formula  system  method  remark  result
α-cristobalite SiO<sub>2</sub>(101) with single silanols (one OH per surface Si) at 4.9 per nm²  reaction O-MoCl4* + H2O → O-MoCl3(OH)* + HCl (co-reactant's ligand exchange; following O-H* + MoCl5 → O-MoCl4* + HCl; the grafted Mo is bonded to one O of the surface), in-plane supercell area 1.63 nm²  r²SCAN+rVV10  -  d(Mo–O) at the TS (bond formed) 1.94 Å; d(H–O) at the TS (bond formed) 1.00 Å; d(H–Cl) at the TS (bond formed) 1.39 Å; TS bond length of the shorter of the two O–H bonds that are cleaved 1.46 Å; R(O-H) in the transition-state geometry, longer of the two bonds broken 1.61 Å; TS bond length of the Mo–Cl bond that is cleaved 3.40 Å
wurtzite CoO(0001) with 5.7 bridging OH per nm² (a model of cobalt's native oxide)  reaction MoCl5 → MoCl4* + Cl*, 1.40 nm² cell  r²SCAN+rVV10  other bonds change too  d<sub>TS</sub>(Mo–O) of the bond formed in the reaction 1.72 Å; d<sub>TS</sub>(Cl–Co) of the bond formed in the reaction 2.25 Å; d<sub>TS</sub>(Mo–Cl) of the bond cleaved in the reaction 3.45 Å; lower bound on the magnitude of the imaginary vibrational frequency at the transition state 47 cm⁻¹; zero-point energy correction to the transition-state energy relative to the separated reactants 0.03 eV